{"compound": "B2* on Mo(110)", "method": "rev-vdW-DF2", "remark": "this method missed its lab check", "formation energy (reference species: BH3(g), H2(g)) [eV]": -2.24}
{"compound": "COOH adsorbed on Co/Si-terminated CoSi2(110)", "method": "RPBE//rev-vdW-DF2", "remark": "the same calculation in rev-vdW-DF2 missed its lab check", "ΔEf (vs. H2O(g), CH4(g), H2(g)) [eV]": 1.89}
{"compound": "oxygen adatom on CO-precovered ruthenium (0001) (3.9 × 10¹⁴ CO per cm²)", "system": "in-plane cell area 1.02 nm²", "method": "rev-vdW-DF2", "remark": "this method missed its lab check on clean surfaces", "formation energy (reference species: H2O(g), H2(g)) [eV]": -0.54, "adsorption energy difference from the bare surface (positive if weaker) [eV]": 0.09}
{"compound": "surface ring cyclo[CCHCHCHCH] on Si-terminated PtSi(011) (in the setting with b < a < c)", "method": "rev-vdW-DF2", "remark": "this method missed its lab check", "formation energy (reference species: CH4(g), H2(g)) [eV]": 5.34}
{"compound": "Rh(cyclo[CCHCHCHCH])(C2H4)2 adsorbed on Al/Rh-terminated RhAl(110)", "method": "RPBE//rev-vdW-DF2", "remark": "the same calculation in rev-vdW-DF2 missed its lab check", "formation energy, ΔE_form, using solid Rh, CH4 gas and H2 gas as references [eV]": 12.07}
{"compound": "SiIN(C(CH3)(NCH3))(CH3) adsorbed on Ru/Si-terminated CsCl-type RuSi(110)", "method": "RPBE//rev-vdW-DF2", "remark": "the same calculation in rev-vdW-DF2 missed its lab check", "formation energy relative to CH4(g), NH3(g), SiH4(g), HI(g) and H2(g) [eV]": 3.81}
{"compound": "interstitial F in amorphous In-Ga-O with an In/Ga atomic ratio of 3/1", "system": "averaged over sites, Fermi level at EC, chemical potential from ½F2", "method": "HSE06 (relaxed in HSE06)", "remark": "a learned potential made the glass; not checked against measurements", "energy of formation for charge state -1 [eV]": -2.67}
{"compound": "TiRu", "space_group": "Pm-3m", "system": "neutral titanium vacancy defect", "method": "DFT (r2SCAN)", "remark": "not checked against measurements", "formation energy relative to bulk Ti [eV]": 3.86}
{"compound": "F_O in amorphous In-Zn oxide (In:Zn = 1:2)", "system": "O position with first-shell Zn at 2.02, 2.04 Å and In at 2.09, 2.16 Å in the undefected host, EF at the CB minimum, (1/2)F2 and (1/2)O2 as energy references", "method": "DD-PBE0", "remark": "a learned potential made the glass; not checked against measurements; one site in one model", "energy of formation for charge state +1 [eV]": -1.19}
{"compound": "O vacancy near the interface of m-HfO2(001) on a-SiO2", "system": "6.2 Å into the amorphous SiO2 from interface 2, at a site bonded to 2 Si, Fermi level at the VBM of monoclinic HfO2, against O2 molecules", "method": "hybrid DFT (HSE06)", "remark": "one site in one model; not checked against measurements", "formation energy for a defect charge of 0 [eV]": 5.54}
{"compound": "iPr-amd adsorbed on Co(0001)", "system": "iPr-amd: N,N'-diisopropylacetamidinate", "method": "rev-vdW-DF2", "remark": "this method missed its lab check", "ΔEf (vs. CH4(g), NH3(g), H2(g)) [eV]": 5.38}
{"compound": "atomic H adsorbed on Rh(111) precovered with 10.2 H per nm²", "system": "1.57 nm² cell", "method": "rev-vdW-DF2", "remark": "this method missed its lab check on clean surfaces", "ΔE_form, H2(g) reference [eV]": -0.48}
{"compound": "H adatom on acetylacetonate-covered Ir(111) (1.9 ligands nm⁻²)", "system": "1.61 nm² cell, acac: acetylacetonate", "method": "optB88-vdW//rev-vdW-DF2", "remark": "the same calculation in rev-vdW-DF2 missed its lab check on clean surfaces", "ΔE_form, H2(g) reference [eV]": -0.45}
{"compound": "Al(N(CH3)2)Cp adsorbed on Al-terminated Al3Ti(110)", "method": "RPBE//rev-vdW-DF2", "remark": "the same calculation in rev-vdW-DF2 missed its lab check", "energy of formation from Al(s), CH4(g), NH3(g) and H2(g) [eV]": 7.74}
{"compound": "F on O's site in amorphous In-Ga-Zn oxide (In:Ga:Zn = 10:1:1)", "system": "at an O site originally bonded to In at 2.01 Å, In at 2.12 Å, In at 2.14 Å, Fermi level at the conduction band minimum, against ½F2 and ½O2", "method": "HISS", "remark": "a learned potential made the glass; not checked against measurements; one site in one model", "energy of formation for charge state +1 [eV]": -1.00, "energy of formation for charge state -1 [eV]": 0.05}
{"compound": "Ni vacancy (V_Ni) in amorphous Ni60Nb40", "system": "site-averaged", "method": "RPBE on r2SCAN geometries", "remark": "not checked against measurements; a learned potential made the glass; only 2 sites gave a value; sites were chosen for an easy hop of the host's atom", "E_f (vs. bulk Ni) [eV]": 1.65}
{"compound": "CHC(C)O* on Cu(111)", "method": "optB88-vdW//rev-vdW-DF2", "remark": "the same calculation in rev-vdW-DF2 missed its lab check", "ΔEf (vs. CH4(g), H2O(g), H2(g)) [eV]": 6.97}
{"compound": "SiN(CH3)2 on the mixed nickel/silicon-terminated NiSi (111) surface", "method": "r2SCAN+rVV10//rev-vdW-DF2", "remark": "the same calculation in rev-vdW-DF2 missed its lab check", "formation energy ΔEf with respect to gaseous CH4, NH3, SiH4 and H2 [eV]": 0.24}
{"compound": "Hf(N(CH3)2) adsorbed on Si-terminated HfSi(210) (axes b < c < a)", "method": "r2SCAN+rVV10//rev-vdW-DF2", "remark": "the same calculation in rev-vdW-DF2 missed its lab check", "energy of formation from Hf(s), CH4(g), NH3(g) and H2(g) [eV]": 1.63}
{"compound": "one extra H2O molecule (intact or dissociated into two OH groups) in amorphous In-Ga-Zn-O (In:Ga:Zn = 4:1:1)", "system": "at a site beside a void where it rests at charge 0 as two hydroxyls, with O bonded to Zn at 2.08 Å, In at 2.26 Å, In at 2.26 Å, and O bonded to In at 2.09 Å, In at 2.17 Å, Fermi level at the conduction band minimum, against water vapour", "method": "DD-PBE0", "remark": "a learned potential made the glass; not checked against measurements, and a related check on crystals missed; without dispersion; one site in one model", "energy of formation for charge state 0 [eV]": -0.83}
{"compound": "interstitial O in amorphous Ga-Zn-O with an Ga/Zn atomic ratio of 5/1", "system": "where, in charge state 0, a peroxide bond joins an O with 1.93 and 1.95 Å bonds to Ga and an O with 2.02 and 2.04 Å bonds to Ga, EF at the conduction band bottom, referenced to half the energy of O2", "method": "DFT (r2SCAN)", "remark": "a learned potential made the glass; not checked against measurements, and a related check on crystals missed; one site in one model; includes a lasting rearrangement of the glass", "energy of formation for charge state 0 [eV]": 0.74, "energy of formation for charge state -2 [eV]": -2.24}
{"compound": "fluorine interstitial defect in amorphous In-Ga-Zn oxide of metal composition In:Ga:Zn = 2:1:3", "system": "site where it relaxes to a fluoride ion in the -1 charge state, d(F–Zn) = 2.08, 2.08, 2.37 Å, EF = EC, μ_F = ½E(F2)", "method": "HISS", "remark": "a learned potential made the glass; not checked against measurements; one site in one model", "energy of formation for charge state -1 [eV]": -3.35}
{"compound": "atomic C adsorbed on Al/Ni-terminated NiAl(110) precovered with 8.5 CO per nm²", "system": "in-plane cell area 0.94 nm²", "method": "RPBE//rev-vdW-DF2", "remark": "the same calculation in rev-vdW-DF2 missed its lab check on clean surfaces; the surface itself rearranges", "formation energy (reference species: CH4(g), H2(g)) [eV]": 3.52, "adsorption energy difference from the bare surface (positive if weaker) [eV]": 1.12}
{"compound": "interstitial N2 molecule in amorphous In-Ga-Zn oxide (In:Ga:Zn = 2:2:1)", "system": "relative to N2 gas with EF at the conduction band minimum, for a void-adjacent site whose q = 0 configuration is molecular N2 with neither N metal-bound", "method": "HISS", "remark": "a learned potential made the glass; not checked against measurements; without dispersion; one site in one model", "energy of formation for charge state 0 [eV]": 1.34}
{"compound": "F_O defect in a-In-Ga-Zn-O with a cation ratio of In:Ga:Zn = 1:3:2", "system": "O site originally coordinated by Ga (1.84 Å), Zn (1.88 Å) and In (2.22 Å), EF at the CBM, referenced to ½F2 and ½O2", "method": "hybrid DFT (HSE06)", "remark": "a learned potential made the glass; not checked against measurements; one site in one model", "energy of formation for charge state +1 [eV]": -0.46, "energy of formation for charge state -1 [eV]": 0.45}
{"compound": "Hf(HBr)NBr on the mixed hafnium/nitrogen-terminated HfN (100) surface", "method": "optB88-vdW//rev-vdW-DF2", "remark": "the same calculation in rev-vdW-DF2 missed its lab check; the program warned about an electronic state", "energy of formation from Hf(s), HBr(g), NH3(g) and H2(g) [eV]": -3.42}
{"compound": "cyclo[CH(SiH)CHCHCHCH] adsorbed on Si-terminated Mo3Si(110)", "method": "r2SCAN+rVV10//rev-vdW-DF2", "remark": "the same calculation in rev-vdW-DF2 missed its lab check; some starts fell apart, so it may be short-lived", "ΔEf (vs. SiH4(g), CH4(g), H2(g)) [eV]": 5.41}
{"compound": "atomic N adsorbed on Si-terminated tetragonal MoSi2(112) precovered with 9.7 N per nm²", "system": "in-plane cell area 1.24 nm²", "method": "RPBE//rev-vdW-DF2", "remark": "the same calculation in rev-vdW-DF2 missed its lab check on clean surfaces; the surface itself rearranges; the layer rearranges into a lower form than its reference; the layer has a lower arrangement that the search missed; may include a further rebuilding of the surface", "formation energy (reference species: NH3(g), H2(g)) [eV]": 0.77, "adsorption energy difference from the bare surface (positive if weaker) [eV]": 0.49}
{"compound": "O vacancy in the vicinity of the a-InGa3Zn2O8/a-HfO2 interface", "system": "with the Fermi level at the a-InGa3Zn2O8 VBM and O2 molecules as reference state, 4.4 Å into a-HfO2 from interface 1, 3 hafnium neighbors", "method": "hybrid DFT (HSE06)", "remark": "one site in one model; not checked against measurements", "formation energy for a defect charge of +1 [eV]": 1.98, "formation energy for a defect charge of 0 [eV]": 6.48}
{"compound": "Co(PF3)2 on the mixed aluminum/cobalt-terminated CoAl (110) surface", "method": "optB88-vdW//rev-vdW-DF2", "remark": "the same calculation in rev-vdW-DF2 missed its lab check", "energy of formation from Co(s), HF(g), PH3(g) and H2(g) [eV]": -4.99}
{"compound": "O vacancy in the vicinity of the a-SiO2/a-ZrO2 interface", "system": "5.6 Å into the amorphous ZrO2 from interface 1, site bonded to 3 Zr, EF at the VBM of amorphous ZrO2, vs. O2 molecules", "method": "HISS", "remark": "one site in one model; not checked against measurements", "formation energy for a defect charge of +1 [eV]": 1.42, "formation energy for a defect charge of 0 [eV]": 6.50}
{"compound": "CH2C(CH2)NC(CH3)NC(CH2)CH2 on Ni-terminated delta-Ni2Si(100) (axes b < a < c)", "method": "rev-vdW-DF2", "remark": "this method missed its lab check", "ΔEf (vs. CH4(g), NH3(g), H2(g)) [eV]": 7.38}